| formula | symmetry | case | theory | remark | result |
|---|---|---|---|---|---|
| MoS2 | - | two-dimensional (2D) nanosheet, uniaxial strain ε_yy = +1.6%, y in-plane and ⊥ shortest lattice vector | SevenNet-l3i5 (machine-learned potential) | - | strain energy per atom 2.104 meV/atom; uniaxial membrane stress (negative in compression) 1.432 N/m |
| MnFeNi6 | P4/mmm | [001] axis strained uniaxially by +3% | MEAM (force field) | - | strain energy per atom 4.381 meV/atom; tension-positive uniaxial stress 4.203 GPa |
| W3MoSi8 | P2/m | -3.6% biaxial strain in the (010) plane, other dimensions held | MACE-MPA-0 (machine-learned potential) | - | strain energy per atom 91.48 meV/atom; mean biaxial stress (tension positive) -32.52 GPa |
| Ge5Si9 | R3m | -1.5% biaxial strain in the (10-10) plane | MACE-MPA-0 (machine-learned potential) | - | strain energy per atom 4.980 meV/atom; mean biaxial stress (tension positive) -2.529 GPa |
| SrZrSi2 | Amm2 | -0.5% biaxial strain parallel to (001) | PET-OMat-S (machine-learned potential) | - | strain energy per atom 0.644 meV/atom; mean biaxial stress (tension positive) -0.849 GPa |
| Cd2Zn6S7Se | P3m1 | -1.6% biaxial strain in the (0001) plane | Stillinger-Weber (force field) | - | strain energy per atom 4.590 meV/atom; mean biaxial stress (tension positive) -2.107 GPa |
| InGaN2 | P-4m2 | +1% uniaxial strain along [100] | PBE+D3(BJ) | - | strain energy per atom 0.791 meV/atom; tension-positive uniaxial stress 1.906 GPa |
| Mg2SiO4 | Fd-3m | [001] axis strained uniaxially by +1% | PET-OMAD-S+D3(BJ) (machine-learned potential) | - | strain energy per atom 0.776 meV/atom; tension-positive uniaxial stress 2.639 GPa |
| SnPbHf2O6 | Amm2 | (010)-plane biaxial strain: +2%, cell clamped out of plane | SevenNet-0 (machine-learned potential) | - | strain energy per atom 9.991 meV/atom; mean biaxial stress (tension positive) 5.198 GPa |
| LiCaMg2 | P4/mmm | +2.4% biaxial strain parallel to (001) | PBE+D3(BJ) | doubtful | strain energy per atom 4.355 meV/atom |
| Pb4SSeTe2 | C2/m | [100] axis strained uniaxially by -0.75% | LDA | - | strain energy per atom 0.247 meV/atom; tension-positive uniaxial stress -0.347 GPa |
| CoPtCu | P3m1 | (0001)-plane biaxial strain: +4.5%, cell clamped out of plane | PET-OMat-S (machine-learned potential) | - | strain energy per atom 65.51 meV/atom; mean biaxial stress (tension positive) 15.63 GPa |
| Fe2Pt3Pd3 | P4mm | +1.6% biaxial strain in the (001) plane | EAM (force field) | - | strain energy per atom 4.558 meV/atom; mean biaxial stress (tension positive) 3.191 GPa |
| Ba3Mo2O7 | I4/mmm | (110)-plane biaxial strain: -3%, cell clamped out of plane | PET-OMAD-S (machine-learned potential) | - | strain energy per atom 28.59 meV/atom; mean biaxial stress (tension positive) -11.62 GPa |
| FeCo2Pd | P4mm | +3.6% biaxial strain in the (110) plane, other dimensions held | PBE | doubtful | strain energy per atom 34.82 meV/atom |
| FeCoPtNi5 | P4/mmm | under uniaxial strain of +2.4% in the [110] direction, other dimensions fixed | PET-OMat-S (machine-learned potential) | - | strain energy per atom 6.397 meV/atom; tension-positive uniaxial stress 7.083 GPa |
| In2SeS | - | sheet, +1.2% biaxial strain in its plane | PET-MAD-S 1.6 (machine-learned potential) | - | strain energy per atom 2.292 meV/atom; average in-plane stress (tensile positive) 0.877 N/m |
| HfZr2S6 | - | two-dimensional (2D) nanosheet, in-plane uniaxial ε = +3%, ⊥ shortest lattice translation, other dimensions kept constant | SevenNet-0 (machine-learned potential) | - | strain energy per atom 6.777 meV/atom; uniaxial membrane stress (negative in compression) 1.814 N/m |
| WZ InP | - | [0001] axis strained uniaxially by +2.4% | GFN1-xTB (tight binding) | - | strain energy per atom 4.748 meV/atom; tension-positive uniaxial stress 2.410 GPa |
| ZrTi3O8 | Cm | +0.8% biaxial strain in the (100) plane | rigid-ion Morse (force field) | - | strain energy per atom 1.285 meV/atom; mean biaxial stress (tension positive) 1.985 GPa |
| CaHfO2F2 | R3m | under uniaxial strain of -2.4% in the [11-20] direction, other dimensions fixed | PBE | - | strain energy per atom 4.848 meV/atom; tension-positive uniaxial stress -5.353 GPa |
| KCu4Se3 | P4/mmm | under uniaxial strain of +2.4% in the [100] direction, other dimensions fixed | MACE-MPA-0 (machine-learned potential) | - | strain energy per atom 2.028 meV/atom; tension-positive uniaxial stress 1.310 GPa |
| Th2N2BrCl | P21/m | -3% biaxial strain parallel to (001) | MACE-MPA-0 (machine-learned potential) | - | strain energy per atom 16.61 meV/atom; mean biaxial stress (tension positive) -4.322 GPa |
| Sc2AlGaO6 | Cm | +1.2% biaxial strain in the (010) plane | PET-OMat-S (machine-learned potential) | - | strain energy per atom 3.549 meV/atom; mean biaxial stress (tension positive) 4.094 GPa |
| SnSi2 | Imm2 | +3.38% shear strain between [010] and [001] | PBE | - | strain energy per atom 4.804 meV/atom; shearing stress (τ) 1.809 GPa |
| Cs2PbGeI6 | Fm-3m | +3% biaxial strain in the (001) plane | PET-OMat-S (machine-learned potential) | - | strain energy per atom 9.899 meV/atom; mean biaxial stress (tension positive) 1.022 GPa |
| MnZnO2 | Pmc21 | -3% biaxial strain parallel to (001) | rigid-ion Morse (force field) | - | strain energy per atom 9.893 meV/atom; mean biaxial stress (tension positive) -4.446 GPa |
| rhombohedral BiAlO3 | R3c | -3% biaxial strain parallel to (0001) | CHGNet 0.3.0+D3(BJ) (machine-learned potential) | - | strain energy per atom 16.45 meV/atom; mean biaxial stress (tension positive) -9.215 GPa |
| ZrTiO4 | Cm | +2% biaxial strain parallel to (001) | rigid-ion Morse (force field) | doubtful | strain energy per atom 10.80 meV/atom; mean biaxial stress (tension positive) 5.997 GPa |
| CuGaSeTe | Cc | +2% biaxial strain parallel to (100) | PET-OMAD-S (machine-learned potential) | - | strain energy per atom 6.854 meV/atom; mean biaxial stress (tension positive) 2.222 GPa |
| Al2PBi | P3m1 | +0.8% biaxial strain parallel to (11-20) | SevenNet-0 (machine-learned potential) | - | strain energy per atom 0.831 meV/atom; mean biaxial stress (tension positive) 0.643 GPa |
| Co3Ag | Imm2 | strained +1.5% in shear between [001] and [010] | EAM (force field) | - | strain energy per atom 0.077 meV/atom; shearing stress (τ) 0.139 GPa |